Crystal & Symmetry & Case & Functional & Remark & Highest phonon wavenumber at q = 0 (without LO–TO splitting) [1/cm] \\
\hline
rhombohedral magnesium scandium hafnium oxide (MgSc2HfO6) & R3, rhombohedral & - & r2SCAN & without LO-TO splitting & 676 \\
monoclinic tin germanide (Sn7Ge) & Cm, monoclinic & P = 6 GPa & PET-OMat-S (machine-learned potential) & without LO-TO splitting & 234 \\
monoclinic MgCd2SeSTe & Cm, monoclinic & under biaxial strain of +2% in the (001) plane & PET-OMat-S+D3(BJ) (machine-learned potential) & without LO-TO splitting & 330 \\
IrPdSi & F-43m & - & SOGGA & without LO-TO splitting & 379 \\
orthorhombic manganese iron silicide (MnFe2Si3) & Cmmm, orthorhombic & at the lattice parameters of MnFe2Ge3 & r2SCAN & without LO-TO splitting & 347 \\
LaHg3Al & I4mm & -0.5% biaxial strain in the (001) plane & PBEsol & without LO-TO splitting & 310 \\
tetragonal Sc-Pd-Cu compound Sc2PdCu2 & I4/mmm, tetragonal & - & PBEsol & without LO-TO splitting & 280 \\
D022 NbAl3 & - & -1.5% strain along [100], no Poisson relaxation & r2SCAN & without LO-TO splitting & 378 \\